Simulation summary

Q: What does DFT-r2SCAN give for a neutral native N interstitial in La3Si2N3O4 (I-4m2, no. 119) (60-atom supercell, elemental reference states)?
A: The defect formation enthalpy ΔHf is 2.4 eV.

Task: estimate the vdW-DF2 result for a neutral La vacancy (17-fold site) in La2RhPtZn4 (Amm2) (32-atom cell, from the pure elements) (remark: doubtful: it includes the strain energy of another functional's geometry).
Answer: defect formation enthalpy ΔHf 1.8 eV

Task: estimate the DFT-HSE06 result for a neutral Ag antisite on the Zn site (site 1 of 2) in Zn2CuAg (I-4m2, no. 119) (36-atom supercell, elemental reference states) (remark: doubtful: it includes the strain energy of another functional's geometry).
Answer: defect formation enthalpy ΔHf 0.3 eV

Q: What does MACE-MPA-0 (machine-learned potential) give for a neutral Sc vacancy defect (next to 10 Sc and 2 Y) in Sc7Y (Fm-3m, no. 225) (Y-rich environment, 32 atoms per supercell)?
A: The defect formation enthalpy ΔHf is 1.7 eV.

Q: What does mBEEF give for a neutral O interstitial in Pd5Si (Cmcm) (36-atom cell, Pd-rich) (remark: doubtful: it includes the strain energy of another functional's geometry)?
A: The defect formation enthalpy ΔHf is 0.5 eV.

Q: What does DFT-PBEsol give for a neutral As vacancy defect (site 3 of 4) in Al5InP2As4 (P1, no. 1) (24-atom supercell, elemental reference states)?
A: The defect formation enthalpy ΔHf is 3.4 eV.

Task: estimate the DFT-HSE06 result for a neutral Zn antisite on the Mg site in ZnCuLaMg (F-43m, no. 216) (32-atom supercell, elemental reference states) (remark: doubtful: it includes the strain energy of another functional's geometry).
Answer: defect formation enthalpy ΔHf 0.2 eV

Task: estimate the DFT (LDA) result for a neutral Ti vacancy defect (next to 8 Ti) in Ag2Ti3 (I4/mmm, no. 139) (Ag-rich environment, 25 atoms per supercell) (remark: doubtful: it includes the strain energy of another functional's geometry).
Answer: defect formation enthalpy ΔHf 2.2 eV

Q: What does DFT-r2SCAN give for a neutral native Se interstitial in Ni5PtSe8 (I-4m2, no. 119) (28-atom supercell, elemental reference states)?
A: The defect formation enthalpy ΔHf is 2.9 eV.

Task: estimate the DFT-HSE06 result for a neutral Al vacancy defect (next to 2 N) in Al2Ga2NP3 (P1, no. 1) (32-atom supercell, elemental reference states) (remark: doubtful: it includes the strain energy of another functional's geometry).
Answer: defect formation enthalpy ΔHf 5.1 eV

Q: What does PET-OMat-S (machine-learned potential) give for a neutral Zn vacancy defect (site 3 of 5) in Zn5Hg2S6Se (P1, no. 1) (28-atom supercell, elemental reference states)?
A: The defect formation enthalpy ΔHf is 3.7 eV.

Task: estimate the PET-OMat-S (machine-learned potential) result for a neutral Cs vacancy in CsTlIn2I4 (P2/m) (32-atom cell, from the pure elements).
Answer: defect formation enthalpy ΔHf 2.6 eV

Task: estimate the PET-OMat-S (machine-learned potential) result for a neutral Ni vacancy defect (next to 7 Fe, 4 Ni and 1 Si) in Ni6Fe5Si (C2/m, no. 12) (24-atom supercell, elemental reference states).
Answer: defect formation enthalpy ΔHf 1.8 eV

Task: estimate the DFT (LDA) result for a neutral S vacancy defect (site 1 of 2) in ordered GeS0.375Se0.625 (P1, no. 1) (32-atom supercell, elemental reference states).
Answer: defect formation enthalpy ΔHf 2.5 eV

Q: What does DFT-HSE06 give for a neutral Si vacancy defect (site 1 of 7) in Si7Ge2Sn5 (Cm, no. 8) (42-atom supercell, elemental reference states) (remark: doubtful: it includes the strain energy of another functional's geometry)?
A: The defect formation enthalpy ΔHf is 2.1 eV.

Task: estimate the DFT-r2SCAN result for a neutral Au vacancy in a sheet of AuInTe2 (32-atom cell, from the pure elements).
Answer: defect formation enthalpy ΔHf 0.7 eV

Q: What does vdW-DF3-opt1 give for a neutral Y vacancy (16-fold site) in Y3Cu7Zn2 (C2/m) (36-atom cell, from the pure elements) (remark: doubtful: it includes the strain energy of another functional's geometry)?
A: The defect formation enthalpy ΔHf is 1.8 eV.

Q: What does rVV10 give for a neutral S vacancy defect (next to 3 Sn) in Pt2SnS2Se4 (P3m1, no. 156) (36-atom supercell, elemental reference states)?
A: The defect formation enthalpy ΔHf is 1.4 eV.

Q: What does DFT-HSE06 give for a neutral Zn vacancy defect (next to 2 S and 2 Se) in Zn3Cd3S4Se2 (P-4m2, no. 115) (24-atom supercell, elemental reference states) (remark: doubtful: it includes the strain energy of another functional's geometry)?
A: The defect formation enthalpy ΔHf is 4.7 eV.

Q: What does r²SCAN+rVV10 give for a neutral Pd vacancy defect in Ni4PdCo2Fe (P-4m2, no. 115) (32-atom supercell, elemental reference states) (remark: doubtful: it includes the strain energy of another functional's geometry)?
A: The defect formation enthalpy ΔHf is 2.3 eV.

Task: estimate the DFT-PBEsol result for a neutral B interstitial in CaTl3 (Pm-3m) (32-atom cell, Ca-rich).
Answer: defect formation enthalpy ΔHf 2.3 eV

Q: What does r²SCAN+D3(BJ)-ATM give for a neutral Cs vacancy defect (10-fold site) in CdCs3Cl5 (I4/mcm, no. 140) (36-atom supercell, elemental reference states)?
A: The defect formation enthalpy ΔHf is 5.9 eV.

Task: estimate the DFT-r2SCAN result for a neutral Sn vacancy defect in ordered In4.5Ga0.5Sn (P4/mmm, no. 123) (24-atom supercell, elemental reference states) (remark: doubtful: it includes the strain energy of another functional's geometry).
Answer: defect formation enthalpy ΔHf 0.0 eV

Q: What does DFT-HSE06 give for a neutral Cu vacancy defect in CuTlF3 (I4/mcm, no. 140) (30-atom supercell, elemental reference states) (remark: doubtful: it includes the strain energy of another functional's geometry)?
A: The defect formation enthalpy ΔHf is 2.1 eV.